DFT results

Calculations on the (F_O + Ti_Hf) complex in ferroelectric orthorhombic hafnia (charge -1, spin 1, on the O site with 3 Hf at a mean 2.10 Å, about C1 symmetry, nucleus: Hf with 7 O at 2.06 to 2.22 Å, 3.37 Å from the atom with the most spin) with r2SCAN on HSE06 geometries (remark: hardly checked against measurements for such a metal; the electron may be partly the host's own; the isotropic part lacks core polarization) yield a Hf-177 isotropic HFCC of 4.04 MHz and a dipolar ¹⁷⁷Hf hyperfine coupling constant T (A∥ = a_iso + 2T) of -0.19 MHz.